Simulation summary

a-InGaZnO4, Ga atom (neighbours O at 1.87, 1.88, 2.02, 2.03 and 2.09 Å; nearest metal In at 3.03 Å; 2.71 Å from the defect) at interstitial H (charge +1; as a hydroxyl; nearest metals In at 2.5 Å, In at 2.7 Å, In at 2.7 Å, Ga at 2.7 Å and Ga at 2.8 Å) by HSE06 on r2SCAN geometries (remark: such values missed their lab check; a learned potential made the glass) -> ⁷¹Ga NMR quadrupolar coupling parameter C_Q -11.4 MHz, quadrupolar asymmetry 0.50